Calculated properties

The Hg vacancy in Cu₂HgO₄ [I4₁/a] was studied in HSE06 (remark: further charges may be stable), where its ε(+1/+2) − Ev equals 0.16 eV, its Ec − ε(+1/+2) equals 1.45 eV, its ε(0/+1) − Ev equals 0.26 eV, its Ec − ε(0/+1) equals 1.35 eV, its ε(-2/0) − Ev equals 0.77 eV and its Ec − ε(-2/0) equals 0.83 eV.
Within r2SCAN+rVV10 with HSE06 band edges, Br on the Se site in BiIn₂Se₄ [P4/nnc] (remark: further charges may be stable) is found to have an ε(-1/+1) − Ev of 1.76 eV and an Ec − ε(-1/+1) of 0.53 eV.
Within r2SCAN with HSE06 band edges, the N vacancy in lithium azide (LiN₃) [C2/m] (site 2d at 0 0.5 0.5) is found to have a 300 K emission peak width (FWHM) for capture of a VBM hole by the 0 charge state of 1.12 eV.
Sn on the In site in Cu₂HgIn₂S₅ [Cm] (site 2a at 0.59 0 0.61, in the growth that favours it most) was studied in r2SCAN with HSE06 band edges, where its charge-state +1 formation energy (EF at the VB maximum) equals -0.17 eV, its charge-state 0 formation energy (EF at the VB maximum) equals 0.57 eV and its charge-state -1 formation energy (EF at the VB maximum) equals 2.04 eV.
S on the O site in magnesium metaphosphate (MgP₂O₆) [C2/c] (site 8f at 0.08 0.11 0.15, in the growth that favours it most) was studied in r2SCAN with HSE06 band edges (remark: further charges may be stable), where its defect formation energy E^f for a mid-gap Fermi level equals 0.75 eV.
C on the N site in Ca₃B₂N₄ [Pnnm] (site 4g at 0.08 0.75 0) was studied in r2SCAN with HSE06 band edges, where its number of unpaired electrons (q = +1) equals 2, its number of unpaired electrons (q = 0) equals 1 and its number of unpaired electrons (q = -1) equals 0.00.
A dilute Ga dopant in DyTiGe [P4/nmm] was studied in r2SCAN (remark: it replaces Ge; with a chemical potential of -2.39 eV for the replaced atom), where its ΔH_sol (elemental solute reference) equals -1.41 eV.
Within HSE06, an Ag₂CdSiTeS₃(1 1 0) slab [Cm] (half a plane of Te termination above Ag, from the bulk band edges) is found to have an ionisation energy of 6.21 eV.
Within r2SCAN, a Hf₂ZrAl(1 0 0) slab [P4/mmm] (HfZr termination above HfAl) is found to have a work function φ of 4.13 eV.
a Ca₂InGaN₂(1 0 0) slab [P4mm] (half a plane of CaGaN termination above CaInN) was studied in r2SCAN, where its E_surf equals 0.90 J/m^2.
an orthorhombic CaVO₃(1 0 0) slab (2 O termination above Ca) was studied in r2SCAN, where its work function φ equals 4.09 eV.
Within r2SCAN with HSE06 band edges, Nd on Li's site in Li2GeO3 [Cmc21] (in the growth that favours it most) (remark: further charges may be stable) is found to have a defect formation energy E^f for a mid-gap Fermi level of 1.37 eV.
Within r2SCAN, the (001) surface of Na2Cu2ZrS4 [C2/m] (ending in Na over S) is found to have an isotropic surface stress f (tensile positive) of -0.2 N/m.
Sn on As's site in orthorhombic SiAs2 [Pbam] (site 4h at 0.1 0.61 0.5) was studied in r2SCAN+rVV10 with HSE06 band edges, where its emission linewidth at 300 K for electron capture by the 0 charge state equals 0.23 eV.
The Zn vacancy in Ag₂ZnGeSe₄ [I4̄] (in the growth that favours it most) was studied in r2SCAN with HSE06 band edges (remark: further charges may be stable), where its defect formation energy E^f for a mid-gap Fermi level equals 0.71 eV.
a Ba₆PtRu₂O₁₂Cl₂(0001) slab [P3̄m1] (Cl termination above Ba) was studied in r2SCAN, where its isotropic surface stress f (tensile positive) equals 0.4 N/m.